Calculations on an O atom (bonded to 2 In and 1 Zn at 1.87 to 2.15 Å) in amorphous InGaZnO4 (cooled at 270 K/ps) (defect-free, quenched sample 5) with HSE06 on r2SCAN geometries (remark: such values missed their lab check; a learned potential made the glass) yield a ¹⁷O C_Q of 2.81 MHz.
With ωB97X-D3(BJ), we obtain for gaseous PtCp(OH) (name: (cyclopentadienyl)(hydroxo)platinum) a charge on the Pt atom from Hirshfeld population analysis (HPA) of 0.26 e, a net Hirshfeld charge on the C₅H₅ ligand of 0.00 e and a total Hirshfeld charge on the hydroxido ligand of -0.26 e.
With DFT-HSE06, we obtain for a complex of Ga incorporated on the Si sublattice and H in an interstitial position in α-quartz O2Si (P3221, no. 154) (charge +1, spin 1/2, about C1 symmetry, nucleus: Ga with 4 O at 1.74 to 1.92 Å, part of the defect, 1.91 Å from the atom with the most spin) (remark: HSE06, which gave the structure, may spread the hole too far; the isotropic part lacks core polarization) a ⁶⁹Ga isotropic hyperfine coupling of -86.2 MHz and a b(⁶⁹Ga) (axial hf term, A∥ = a + 2b) of 1.52 MHz.
With HSE06 on r2SCAN geometries, we obtain for an O atom (bonded to 1 In, 1 Ga and 1 Zn; 3.36 Å from the defect) at an O vacancy (charge 0; the missing O was bonded to 2 In, 1 Ga and 1 Zn; nearest metals Ga at 1.8 Å, In at 2.1 Å, In at 2.1 Å, Zn at 2.5 Å and Ga at 3.5 Å) in amorphous 5:1:3 indium-gallium-zinc oxide (remark: such values missed their lab check; a learned potential made the glass) a ¹⁷O C_Q of 5.30 MHz.